First-principles data

ordered Ge0.25Si0.75 in P2/m, No. 10, ε_[100] = +1%, uniaxial | Tersoff (force field) | lowest optical phonon at the zone centre (negative if imaginary): 132.0 cm⁻¹